Computed values

r²SCAN+rVV10 predicts that polar o-Hf0.5Zr0.5O2 with 3.12% of the cations replaced by Cd and 1.56% of the O sites left vacant as compensation (cell relaxed to zero stress, single Zr16Hf15CdO63 SQS, all units switched together via the tetragonal structure) has a mean anion displacement relative to the cations of 0.537 Å and an effective charge per anion over the polarisation reversal path of -1.96 e.

harmonic transition-state theory on r²SCAN+rVV10//rev-vdW-DF2 gives the reaction Ti(CH3CH(CH3)O)4(NH2)* + H* → Ti(CH3CH(CH3)O)3(NH2)* + CH3CH(CH3)OH* on N/Ti-terminated TiN(100) (remark: the same calculation in rev-vdW-DF2 missed its lab check on barriers; the saddle is only one stage's, and another may be higher; the barrier may be too low, as DFT didn't follow the whole path; DFT didn't follow the whole path) a log10 of the forward rate constant in site⁻¹ s⁻¹ at 200 °C and unit coverages of -6.3, a log10 of the forward rate constant in site⁻¹ s⁻¹ at 300 °C and unit coverages of -2.8, a log10 of the forward rate constant in site⁻¹ s⁻¹ at 400 °C and unit coverages of -0.3 and a log10 of the reverse reaction rate per site in s⁻¹ at unit coverages and 300 °C of 2.4.

B2GP-PLYP-D3(BJ)//ωB97X-D3(BJ) gives the gas-phase ion-pair formation e⁻ + CF2 → CF⁺ + F⁻ + e⁻ (remark: not checked against measurements) a thermochemical onset at 0 K of 11.07 eV.

scalar-relativistic r²SCAN predicts that an isolated system of one neutral lithium atom and one neutral sulfur atom (lowest state found, E(AB) − E(A) − E(B)) (remark: not checked against measurements) has an interaction potential at an internuclear distance of 0.05 Å of 9862.6 eV, an interaction potential at an internuclear distance of 0.07 Å of 6307.6 eV, an interaction potential at an internuclear distance of 0.1 Å of 3763.9 eV, an interaction potential at an internuclear distance of 0.125 Å of 2651.5 eV, an interaction potential at an internuclear distance of 0.15 Å of 1962.5 eV and an interaction potential at an internuclear distance of 0.2 Å of 1198.0 eV.

HSE06 ΔSCF predicts that a Si atom (bonded to 3 Si at 2.35 to 2.45 Å; 2.4 Å from the defect's centre; 3.3 Å into the Si from the interface) at a Si vacancy (charge -1; spin moment 1 μB; 1.8 Å into the Si from the interface) in a stack of Si4O5N2 on Si(001) (remark: atoms' shifts narrowly missed their lab check; one small model of the interface; the mean of any spin-split line; the frozen core made Si's shifts 12% too large in test molecules) has an E_B(Si 2p, with defect) − E_B(Si 2p, same atom without defect) of -1.35 eV.

scalar-relativistic ωB97M-V predicts that an isolated system of one neutral argon atom and one neutral bismuth atom (lowest state found, E(AB) − E(A) − E(B)) (remark: not checked against measurements) has an interaction potential at an internuclear distance of 0.7 Å of 730.2 eV, an interaction potential at an internuclear distance of 0.8 Å of 450.9 eV and an interaction potential at an internuclear distance of 0.9 Å of 290.4 eV.

HSE06 (partly with r²SCAN force constants) + T-matrix and Boltzmann transport predicts that a Si atom occupying an In lattice site (Si_In) in cubic indium(III) oxide (S6 site of the In sublattice, net charge +1, 1x10^20 defects per cm^3, ignoring scattering by free electrons and holes) (remark: the same calculation in r2SCAN missed its lab check on dopants that give free carriers) has a lattice thermal conductivity κ_L at 300 K in the mass-only approximation for defect scattering of 12.3 W/m-K.

transition-state theory with Eckart tunneling on ωB97M-V//ωB97X-D3(BJ) predicts that the gas-phase reaction MoOCl4 + Si(NH2)(OSiH3)3 → MoO(NH2)Cl3 + SiCl(OSiH3)3 (second reactant: a molecular model of an amino group on oxide; surface modeled: silicon oxynitride) (remark: not checked against measurements) has a log10 of the high-pressure-limit rate constant (cm³ molecule⁻¹ s⁻¹) at 100 °C of -20.6, a log10 of the high-pressure-limit rate constant (cm³ molecule⁻¹ s⁻¹) at 200 °C of -20.0, a log10 of the high-pressure-limit rate constant (cm³ molecule⁻¹ s⁻¹) at 300 °C of -19.6 and a log10 of the high-pressure-limit rate constant (cm³ molecule⁻¹ s⁻¹) at 400 °C of -19.3.

rev-vdW-DF2 gives AlH3 adsorbed on Al-terminated Al3Ta(110) (remark: this method missed its lab check) an E_ad (negative = bound) of -2.15 eV and an energy of formation from Al(s) and H2(g) of -0.77 eV.

rev-vdW-DF2 gives [CH3][N]1[Si]2[N]([CH3])[C]12[CH3] adsorbed on Co(0001) a shortest Si-Co distance (adsorbate Si, surface Co) of 2.19 Å, a longest C–N bond in the adsorbed species of 1.44 Å, an internal N-Si bond length of the adsorbate of 1.86 Å, an internal Si-C bond length of the adsorbate of 2.33 Å and an intra-adsorbate C–C bond length of 1.49 Å.

RPBE + transition-state theory with r²SCAN vibrations gives the Si adatom on Ni/Si-terminated fluorite NiSi2(331) (ideal cut, lowest-energy termination) (remark: the same calculation in r2SCAN missed its lab check on pure metals' adatoms; this ideal face wouldn't be stable in equilibrium) a log10 D_defect (cm²/s) at 300 °C, ⊥ [-110] of -7.9.

r²SCAN ΔSCF on r²SCAN+rVV10 geometries gives an N atom (in C6H18N3Zr; bonded to 2 C and Zr) of reacted Zr(NMe2)4 (split into C6H18N3Zr (on Hf and O) and C2H7N (with H from the slab, with no bond to the surface)) on OH-terminated m-HfO2(-111) (terminal OH: 2.3 nm⁻², bridging OH: 2.3 nm⁻²) (adsorption density 0.76 nm⁻²) (remark: not checked against measurements; other products may be lower) a N 1s BE shift vs. N bonded to 2 C and Zr in TDMAZ vapor of -0.21 eV, an initial-state component of the N 1s chemical shift with respect to nitrogen bonded to 2 C and one Zr in gaseous tetrakis(dimethylamino)zirconium of 0.71 eV and a final-state (screening) part of the N 1s shift (relative to N bonded to 2 C and Zr in gaseous Zr(NMe2)4) of -0.92 eV.

r²SCAN+rVV10 predicts that the reaction Ge2H6(g) + H* → GeH3* + GeH4(g) (exchange with a surface group; the molecule's Ge atom gives one of its own H atoms to the leaving group, and takes the surface's) at a surface Ge atom on H-terminated Ge(110) (A = 1.36 nm² per surface cell) (remark: not checked against measurements) has an E_ads before reaction (negative = bound) of -0.24 eV, an energy of the separated products relative to the separated reactants of -0.22 eV, an energy change from separated reactants to products still adsorbed on the surface of -0.36 eV and a desorption energy of the gaseous product of 0.14 eV.

HSE06 (partly with r²SCAN force constants) + T-matrix and Boltzmann transport predicts that a Mg atom occupying a Si lattice site (Mg_Si) in beta-silicon nitride (charge q = 0, 2S = 2, n_def = 1×10²⁰ cm⁻³) (remark: the same calculation in r2SCAN missed its lab check; leaves out scattering by the defect's spin or reorientation; this method makes the pure crystal's conductivity far too high; the force constants are rough) has a mode-averaged phonon scattering rate at 2 THz due solely to defect-induced mass disorder of 0.0023 ns⁻¹, a mode-averaged phonon scattering rate at 3 THz due solely to defect-induced mass disorder of 0.016 ns⁻¹, a mode-averaged phonon scattering rate at 4 THz due solely to defect-induced mass disorder of 0.039 ns⁻¹, a mode-averaged phonon scattering rate at 6 THz due solely to defect-induced mass disorder of 0.26 ns⁻¹, a mode-averaged phonon scattering rate at 8 THz due solely to defect-induced mass disorder of 0.95 ns⁻¹ and a mode-averaged phonon scattering rate at 12 THz due solely to defect-induced mass disorder of 1.4 ns⁻¹.

harmonic transition-state theory on optB88-vdW//rev-vdW-DF2 predicts that the reaction Al(C2H5)Br2* → AlBr2* + C2H5* on Al-terminated Al3Ti(110) (remark: the same calculation in rev-vdW-DF2 missed its lab check on barriers) has a log10 of the forward rate coefficient in s⁻¹ at 200 °C of 8.4, a log10 of the forward rate coefficient in s⁻¹ at 300 °C of 9.1, a log10 of the forward rate coefficient in s⁻¹ at 400 °C of 9.5, a log10 of the reverse reaction rate per site in s⁻¹ at unit coverages and 300 °C of 10.9 and a reactive sticking coefficient at 300 °C (log10) of 0.0.

HSE06 on r²SCAN geometries predicts that an O atom (neighbours Zn at 1.87 Å (which has 4 O), Zn at 1.99 Å (5 O), In at 2.02 Å (5 O); 3.66 Å from the defect) at an O vacancy holding one H (charge -1; as H on metal; the missing O was bonded to 1 Ga and 2 Zn; nearest metals Zn at 1.8 Å, Zn at 2.5 Å, Ga at 2.7 Å, Zn at 3.4 Å and Ga at 3.8 Å) in reduced-density amorphous InGaZnO4 (ρ = 5.53 g cm⁻³) (remark: such values missed their lab check; a learned potential made the glass; metals trap two of the electrons, and in HSE06 such forms are almost never as stable as charge +1; the sign means little, as η is near 1) has a ¹⁷O quadrupolar coupling constant C_Q of -3.58 MHz and a quadrupolar asymmetry parameter η_Q of 0.91.

PW6B95-D3(BJ)//ωB97X-D3(BJ) gives the reactant complex of the gas-phase ligand exchange CuCl + Si2H6 → CuH + SiH3SiH2Cl (singlet) (remark: not checked against measurements) an enthalpy relative to the separated reactants at 298 K of -106.4 kJ mol⁻¹.

DD-PBE0 on HSE06 geometries predicts that a Te-vacancy complex (Te_Si–Vac_Si) in silicon (charge +1, spin 1/2, about Cs symmetry, nucleus: Te with 3 Si at 2.59 to 2.60 Å, part of the defect, 3.74 Å from the atom with the most spin) has an integrated spin magnetization in the atom's Voronoi volume of 0.012 electrons.

r²SCAN-D4//PBE0-D3(BJ) gives the gas-phase reaction SiF3(NHiPr) → SiF3(NH2) + propene (remark: not checked against measurements) a single-step barrier height in enthalpy at 298 K of 268.3 kJ mol⁻¹.

rev-vdW-DF2 predicts that CH3CH(CH2)CH3 ligand loss from adsorbed Al(CH3CH(CH2)CH3)(acac) giving surface-bound Al(acac) and CH3CH(CH2)CH3 species on CoAl(110) (Al/Co-terminated) (acac: acetylacetonate) (remark: this method missed its lab check; the program warned about an electronic state; an earlier saddle may be higher) has an energy barrier for the surface reaction from the adsorbed initial state of 0.69 eV.

scalar-relativistic ωB97M-V gives an isolated system of one neutral manganese atom and one neutral arsenic atom (unrestricted formalism, lowest electronic state obtained) (remark: unlike r2SCAN's) a net number of unpaired electrons at 1.3 Å of 4, a net number of unpaired electrons at 1.4 Å of 2, a net number of unpaired electrons at 1.5 Å of 2, a net number of unpaired electrons at 1.6 Å of 2, a net number of unpaired electrons at 1.8 Å of 2 and a net number of unpaired electrons at 2.2 Å of 2.

vdW-DF2 gives O2(ads) on clean W(110) (intact molecule, surface coverage 0.88 nm^-2) (remark: the same calculation in r2SCAN+rVV10 missed its lab check; at best metastable, as a reacted form is lower in r2SCAN+rVV10) an energy of adsorption, negative when adsorption is favorable of -1.58 eV.

rev-vdW-DF2 predicts that Al(CH3)2ClF* → Al(CH3)2Cl* + F* on Al/Rh-terminated RhAl(110) (remark: this method missed its lab check; only an estimate, as no saddle converged) has an energy barrier for the surface reaction from the adsorbed initial state of 0.90 eV.

B2GP-PLYP-D3(BJ)//ωB97X-D3(BJ) predicts that gaseous CuHF (name: fluorohydridocopper) (remark: not checked against measurements) has a vertical ionization energy of 11.77 eV, an IE_ad (rearranged cation structure) of 6.61 eV, an electron affinity at the fixed neutral geometry of 3.54 eV, an adiabatic EA of 3.56 eV and a negative-ion vertical detachment energy of 3.68 eV.